Simulation summary

Crystal & Space group & Functional & Magnetic moment [μB per atom] \\
\hline
Ag$_{7}$NiSb$_{8}$S$_{8}$ & #1 & r2SCAN+rVV10 & 0.00 \\